Compound  Symmetry  Case  Method  Theoretical band gap [eV]
YSc2Ge4  Immm  -  HISS+SOC  0.00
V4TiC5  R-3m  +1% biaxial strain in the (0001) plane  HSE06  0.00